Calculated properties

Within r2SCAN + Landauer transport, the bcc Ta(110) / hcp Ru(0001) junction (listed from the bottom up, matched at 9:11 surface cells, strained by up to 0.1%, each crystal's close-packed rows turned from the last one's by 5°) (remark: this method missed its lab check; an idealized interface) is found to have an area-normalized resistance of 0.757 fΩ m², an average probability that an electron coming from the lower Ta is reflected of 56.6 %, a mean electron reflectivity seen from the upper Ru of 56.0 % and a specific Landauer conductance (per unit area) of 0.7433 ×10¹⁵ S/m². Within transition-state theory on optB88-vdW//r2SCAN+rVV10, the reaction [C4H11N]* + MoO2Cl2 → [C4H11N]·MoO2Cl2 at a full inhibitor layer of butylamine (bound by BuNH2 → C4H11N*; 1.7 per nm²), less one molecule per cell, on NH₂/NH-terminated amorphous Si₃N₄ (4.3 NH₂/nm², 4.3 NH/nm²) (1.16 nm² cell, gas at 10 Pa) (remark: not checked against measurements; its edge-sharing tetrahedra may be unusually reactive; one patch of a glass that a learned potential made; the reference layer relaxed to a lower form; the slab has a lower form; with estimated vibrations) is found to have a log10(k/s⁻¹) from the adsorbed state at 400 °C of -1.2. Within ωB97X-D3(BJ), the gas-phase conversion of SiHCl₃ to SiH₃SiHCl₂ via silylation by Si₂H₆ with release of SiH₃Cl is found to have a change in entropy from reactants to products at 298 K and 1 bar of 15.8 J/(mol K) and a zero-point energy correction to the reaction enthalpy of 1.2 kJ/mol. The reaction In-O + H2O → In-OH + H-O of one molecule with one In-O bond in amorphous InGaZnO4 (at one 2.27 Å bond picked as typical, with the attacked In bonded to 6 O, and the leaving O to 2 Ga, 1 Zn and 1 In at angles of 95°, 96° and 96° to the bond) was studied in PBE0-D3(BJ) on r2SCAN+rVV10 geometries (remark: a learned potential made the glass), where its theoretical gamma-point energy gap of the simulation cell before exposure to the molecule equals 3.42 eV and its theoretical zone-center band gap of the supercell with the intact molecule next to the reaction site equals 3.44 eV. The complex formed by substitutional bismuth and a silicon self-interstitial in elemental silicon (Si) (charge +1, atom: Si with 6 Si at 2.44 to 3.01 Å and 1 Bi at 2.62 Å, part of the defect) was studied in HSE06 ΔSCF on r2SCAN geometries (remark: such values missed their lab check; one k-point can split like atoms by about 0.3 eV; the frozen core may make Si's shifts 10 to 20% too large), where its Si 2p BE shift vs. pristine crystal equals 0.75 eV. splitting of CCHCH(O)CC* into co-products CCCHO* and CHC* on the (101̄5) face of ruthenium was studied in harmonic transition-state theory on optB88-vdW//rev-vdW-DF2 (remark: the same calculation in rev-vdW-DF2 missed its lab check on barriers), where its base-10 logarithm of the forward reaction rate constant in s⁻¹ at 200 °C equals 4.8, its base-10 logarithm of the forward reaction rate constant in s⁻¹ at 300 °C equals 6.4, its base-10 logarithm of the forward reaction rate constant in s⁻¹ at 400 °C equals 7.6 and its log10 of the reverse rate constant in s⁻¹ at 300 °C, per site at unit coverages equals -1.8. Within rev-vdW-DF2//r2SCAN+rVV10, the reaction SiHCl3(g) → SiCl3* + H* (dissociative adsorption) at two neighbouring top atoms (bare Si and bare Si) on 4H-SiC(0001) that is otherwise covered with H (0.98 nm² cell) (remark: r2SCAN+rVV10 missed its lab check on barriers; a barrierless path may exist; a spin crossing wasn't calculated; its electronic state is in doubt) is found to have an activation barrier relative to the adsorbed state of -0.05 eV, a saddle-point energy relative to the separated reactants of -0.39 eV, a backward reaction barrier of 2.34 eV and a ΔE‡_overall, largest rise from any state to a subsequent one of 0.00 eV. Within RPBE//rev-vdW-DF2, the reaction NH3* + I* → NH2* + HI* on N-terminated ε-TaN(10-11) is found to have an activation energy relative to the separately adsorbed reactants of 2.40 eV. An O atom (bonded to 3 In and 1 Zn; 3.08 Å from the defect) at an O vacancy (charge 0; the missing O was bonded to 4 In; nearest metals In at 1.6 Å, In at 2.0 Å, In at 2.2 Å, In at 2.6 Å and Ga at 3.7 Å) in amorphous In-Ga-Zn oxide (In:Ga:Zn = 4:1:1) was studied in HSE06 on r2SCAN geometries (remark: such values missed their lab check; a learned potential made the glass; it may ionize in a larger cell), where its ¹⁷O NMR quadrupolar coupling parameter C_Q equals 3.19 MHz. Within r2SCAN on r2SCAN+rVV10 geometries, one Kr atom in amorphous SiBCN with 8% H (modelled as Si28B24N54C8H10) (remark: not checked against measurements; the glass is a bond-switching model; in some cells counted from a lower form of the glass) is found to have a median migration energy Em of 5 model cells (deepest site to the peak of the lowest-barrier path across the glass) of 2.50 eV. An O atom (bonded to 1 H at 0.97 Å and 2 Hf at 2.08 to 2.10 Å; bonded to the added H; 1.6 Å into the amorphous HfO2 from the SiO2/HfO2 interface nearest the channel's lower face) at interstitial H (charge +1; 1.0 Å into the amorphous HfO2 from the SiO2/HfO2 interface nearest the channel's lower face) in a stack of HfO₂ on Si(110) with an interfacial SiO₂ layer was studied in HSE06 ΔSCF (remark: atoms' shifts narrowly missed their lab check; one small model of the interface), where its EB(O 1s, with defect) − EB(O 1s, same atom without defect) equals 2.71 eV. The reaction O-H* + MoCp2H2 → O-MoH2(C5H5)* + CpH (MoCp2H2 = bis(cyclopentadienyl)dihydridomolybdenum) on methylated a-SiO₂ representing SiOCH, with surface densities of 2.8 nm⁻² for Si-CH₃ and 1.4 nm⁻² for OH (1.45 nm² cell, gas at 10 Pa) was studied in transition-state theory on ωB97M-V//r2SCAN+rVV10 (remark: not checked against measurements; one patch of a glass that a learned potential made; the slab may have a lower form), where its Arrhenius activation energy for desorption of the gaseous product at 250 °C equals 1.16 eV and its log10 k_des (k_des in s⁻¹) for the gaseous product at 250 °C equals 7.9. an isolated pair of neutral Cu and Sn atoms (lowest electronic state found, classical scattering by the repulsive part of the potential, by centre-of-mass energy) was studied in scalar-relativistic LDA (remark: not checked against measurements), where its MTCS at 100 eV equals 4.31 Å², its MTCS at 300 eV equals 2.79 Å², its MTCS at 1000 eV equals 1.52 Å² and its MTCS at 3000 eV equals 0.808 Å². B11 TiCu (r2SCAN structure) was studied in LAK + Boltzmann transport with a constant mean free path (remark: not checked against measurements), where its orbital magnetoresistance with the field perpendicular to the current (three-axis average, field × mean free path = 100 T nm) equals 0.52 %, its orbital magnetoresistance with the field perpendicular to the current (three-axis average, field × mean free path = 1000 T nm) equals 21 %, its orbital contribution to the longitudinal magnetoresistance at Bλ = 100 T nm, averaged over x, y and z equals 0.18 % and its orbital contribution to the longitudinal magnetoresistance at Bλ = 1000 T nm, averaged over x, y and z equals 5.2 %. Within optB88-vdW//rev-vdW-DF2, CH3CH(CH2)NC(CH3)NCH(CH3)CH3 adsorbed on Al/Ni-terminated NiAl(110) (remark: the same calculation in rev-vdW-DF2 missed its lab check) is found to have a formation energy relative to CH₄(g), NH₃(g) and H₂(g) of 5.90 eV. A Ga atom (neighbours O at 1.84, 1.86 and 1.89 Å; nearest metal Ga at 2.96 Å; 1.66 Å from the defect) with the most spin in its sphere at an O vacancy (charge +1; the missing O was bonded to 3 Ga; nearest metals Ga at 1.7 Å, Ga at 1.9 Å, Ga at 2.1 Å, Ga at 2.8 Å and Zn at 3.1 Å) in non-crystalline Ga-Zn oxide of metal composition Ga:Zn = 5:1 was studied in LAK on r2SCAN geometries (remark: not checked against measurements; a learned potential made the glass; the isotropic part lacks core polarization; this form is never the stable one in HSE06), where its isotropic component of the ⁶⁹Ga hyperfine coupling tensor equals 1865 MHz, its ⁶⁹Ga hyperfine tensor eigenvalue closest to zero equals 1792 MHz, its intermediate-magnitude ⁶⁹Ga A-tensor principal component equals 1793 MHz and its principal ⁶⁹Ga hyperfine coupling constant of largest magnitude equals 2008 MHz.